Computed values

amorphous HfO2 with 6.7 OH per 100 Å² of surface, reaction [C4H9O3P]H* + Ru(EtCp)2 → [C4H9O3P]Ru(EtCp)* + EtCpH (Ru(EtCp)2 = bis(ethylcyclopentadienyl)ruthenium) at a full inhibitor layer of butylphosphonic acid (bound by BuPO3H2 + OH* → PC4H10O3* + H2O; 3.3 per nm²), less one molecule per cell,, in-plane cell area 1.19 nm², pressure of the gas 10 Pa | transition-state theory on ωB97M-V//r2SCAN+rVV10 (remark: not checked against measurements; from a constrained structure, not a true saddle; one patch of a glass that a learned potential made; with estimated vibrations) | log10 of the surface reaction rate constant relative to the adsorbed state, k in s⁻¹, T = 250 °C -17.7